Calculated properties

Compound, Space group, Case, Method, Result
Lu1 N3 Zr2, "I4/mmm, tetragonal", -, MACE-MPA-0 (machine-learned potential), C44 123.1 GPa; Poisson's ratio νH in the Hill approximation 0.235; longitudinal sound speed in the polycrystalline material 6.917 km s⁻¹; polycrystalline transverse sound velocity 4.069 km s⁻¹; Debye temperature from elastic wave velocities 579.5 K
Al6 Mo1 V1, "P4/mmm, tetragonal", -, PET-MAD-S 1.6 (machine-learned potential), C44 100.4 GPa; Poisson's ratio νH in the Hill approximation 0.211
Ba1 Ga4 Pt3, "P4/mmm, tetragonal", -, PET-OMAD-S (machine-learned potential), C44 30.84 GPa; Poisson's ratio νH in the Hill approximation 0.399; longitudinal sound speed in the polycrystalline material 3.377 km s⁻¹; polycrystalline transverse sound velocity 1.387 km s⁻¹; Debye temperature from elastic wave velocities 173.8 K
Ca1 Mg1 Te2, "P4/mmm, tetragonal", -, DFT-LDA, C44 21.43 GPa; Poisson's ratio νH in the Hill approximation 0.245; longitudinal sound speed in the polycrystalline material 4.286 km s⁻¹; polycrystalline transverse sound velocity 2.491 km s⁻¹; Debye temperature from elastic wave velocities 270.5 K
CsNaLiLaI6, R3, -, DFT (PBEsol), "C44 3.77 GPa; frequency of the highest optical mode at Γ in the computed cell 194.3 cm⁻¹; E_mix (ref. CsNa₂LaI₆ and CsLi₂LaI₆, both R3) -0.846 meV/atom; Poisson's ratio νH in the Hill approximation 0.338; longitudinal sound speed in the polycrystalline material 2.036 km s⁻¹; polycrystalline transverse sound velocity 1.006 km s⁻¹"
Cs2PbZnF6, Fm-3m, -, DFT (PBEsol), C44 19.44 GPa; Poisson's ratio νH in the Hill approximation 0.325; longitudinal sound speed in the polycrystalline material 3.887 km s⁻¹; polycrystalline transverse sound velocity 1.980 km s⁻¹; Debye temperature from elastic wave velocities 252.1 K
Al1 Ca4 Zn1, "P4/mmm, tetragonal", -, PET-OMat-S (machine-learned potential), C44 21.35 GPa; Poisson's ratio νH in the Hill approximation 0.206; longitudinal sound speed in the polycrystalline material 4.620 km s⁻¹; polycrystalline transverse sound velocity 2.810 km s⁻¹; Debye temperature from elastic wave velocities 295.1 K
Ag2 Ga1 In1 O4, "R3̄m, rhombohedral", "(1,1) superlattice", PET-OMAD-S+D3(BJ) (machine-learned potential), C44 8.60 GPa; Poisson's ratio νH in the Hill approximation 0.392